DFT results

BaGe₄O₉ (No. 150), start: r²SCAN, carriers: electrons
functional: G0W0@r2SCAN, with spin-orbit coupling where it matters, averaged at 300 K, over all directions
mean effective mass of conduction electrons from one-shot GW: 0.36 m0

cubic BaZrO3 (Pm-3m)
functional: G0W0@r2SCAN, with spin-orbit coupling where it matters, averaged at 300 K, over all directions
mean effective mass of conduction electrons from one-shot GW: 0.573 m0

MgZnSi₂P₄ (No. 82)
functional: G0W0@r2SCAN, with spin-orbit coupling where it matters, averaged at 300 K, over all directions
mean effective mass of conduction electrons from one-shot GW: 0.381 m0

orthorhombic CaTiO3 (Pnma)
functional: G0W0@r2SCAN, with spin-orbit coupling where it matters, averaged at 300 K, over all directions
mean effective mass of conduction electrons from one-shot GW: 0.916 m0

CsTeSe₃ (No. 14)
functional: G0W0@r2SCAN, with spin-orbit coupling where it matters, averaged at 300 K, over all directions
mean effective mass of conduction electrons from one-shot GW: 0.547 m0

TiNb₃O₆ (No. 148)
functional: G0W0@r2SCAN, with spin-orbit coupling where it matters, averaged at 300 K, over all directions
mean effective mass of conduction electrons from one-shot GW: 3.21 m0

monoclinic RbTaO₃
functional: G0W0@r2SCAN, with spin-orbit coupling where it matters, averaged at 300 K, over all directions
mean effective mass of conduction electrons from one-shot GW: 4.23 m0

Ag2SiP2 (I-42d)
functional: G0W0@r2SCAN, with spin-orbit coupling where it matters, averaged at 300 K, over all directions
mean effective mass of conduction electrons from one-shot GW: 0.196 m0

Cd2SnSiP4 (I-4)
functional: G0W0@r2SCAN, with spin-orbit coupling where it matters, averaged at 300 K, over all directions
mean effective mass of conduction electrons from one-shot GW: 0.159 m0

rock-salt PbTe (Fm-3m)
functional: G0W0@r2SCAN, with spin-orbit coupling where it matters, averaged at 300 K, over all directions
mean effective mass of conduction electrons from one-shot GW: 0.052 m0

rhombohedral BaTiO₃ (No. 160)
functional: G0W0@r2SCAN, with spin-orbit coupling where it matters, averaged at 300 K, over all directions
mean effective mass of conduction electrons from one-shot GW: 1.80 m0

Ag₂MgSiTe₄ (No. 121)
functional: G0W0@r2SCAN, with spin-orbit coupling where it matters, averaged at 300 K, over all directions
mean effective mass of conduction electrons from one-shot GW: 0.172 m0

monoclinic AlNbO₄
functional: G0W0@r2SCAN, with spin-orbit coupling where it matters, averaged at 300 K, over all directions
mean effective mass of conduction electrons from one-shot GW: 1.58 m0

fergusonite LuNbO₄ (No. 15)
functional: G0W0@r2SCAN, with spin-orbit coupling where it matters, averaged at 300 K, over all directions
mean effective mass of conduction electrons from one-shot GW: 2.03 m0

Ba4CaZr5O15 (P4/mmm)
functional: G0W0@r2SCAN, with spin-orbit coupling where it matters, averaged at 300 K, over all directions
mean effective mass of conduction electrons from one-shot GW: 0.685 m0

Ruddlesden–Popper Sr₃Ti₂O₇ (No. 139)
functional: G0W0@r2SCAN, with spin-orbit coupling where it matters, averaged at 300 K, over all directions
mean effective mass of conduction electrons from one-shot GW: 0.669 m0

RhAs2 (P21/c), start: r²SCAN, carriers: electrons
functional: G0W0@r2SCAN, with spin-orbit coupling where it matters, averaged at 300 K
mean effective mass of conduction electrons from one-shot GW: 0.69 m0

Ag2ZnSiS4 (Pc)
functional: G0W0@r2SCAN, with spin-orbit coupling where it matters, averaged at 300 K, over all directions
mean effective mass of conduction electrons from one-shot GW: 0.217 m0

CdSiP₂ (No. 122), start: r²SCAN, carriers: electrons
functional: G0W0@r2SCAN, with spin-orbit coupling where it matters, averaged at 300 K
mean effective mass of conduction electrons from one-shot GW: 0.42 m0

M'-LuTaO₄
functional: G0W0@r2SCAN, with spin-orbit coupling where it matters, averaged at 300 K, over all directions
mean effective mass of conduction electrons from one-shot GW: 2.27 m0

InAlSeS₂ (No. 9), start: r²SCAN, carriers: electrons
functional: G0W0@r2SCAN, with spin-orbit coupling where it matters, averaged at 300 K
mean effective mass of conduction electrons from one-shot GW: 0.29 m0

Ag₂SnTe₂S (No. 36)
functional: G0W0@r2SCAN, with spin-orbit coupling where it matters, averaged at 300 K, over all directions
mean effective mass of conduction electrons from one-shot GW: 0.112 m0

BeGeN₂ (No. 33)
functional: G0W0@r2SCAN, with spin-orbit coupling where it matters, averaged at 300 K, over all directions
mean effective mass of conduction electrons from one-shot GW: 0.352 m0

Ba5Ta4O15 (P-3m1)
functional: G0W0@r2SCAN, with spin-orbit coupling where it matters, averaged at 300 K, over all directions
mean effective mass of conduction electrons from one-shot GW: 1.19 m0